DFT results

SrMgIrZn intermetallic (R3m) by r2SCAN -> nearest neighbours (Ir–Zn) 2.55 Å, nearest neighbours (Mg–Ir) 2.70 Å, nearest neighbours (Sr–Mg) 3.16 Å
CuInGa intermetallic (Pmmm) by r2SCAN -> nearest neighbours (Cu–Cu) 2.53 Å, nearest neighbours (Ga–Ga) 2.54 Å, nearest neighbours (Cu–In) 2.80 Å
MoPt12Al3 intermetallic (P4/mmm) by r2SCAN -> nearest neighbours (Pt–Al) 2.68 Å, nearest neighbours (Mo–Pt) 2.75 Å, nearest neighbours (Pt–Pt) 2.75 Å
Fe4Ge2Sc3Si2 (Immm) by r2SCAN -> nearest neighbours (Fe–Si) 2.39 Å, nearest neighbours (Fe–Ge) 2.45 Å, nearest neighbours (Sc–Si) 2.77 Å, nearest neighbours (Sc–Ge) 2.82 Å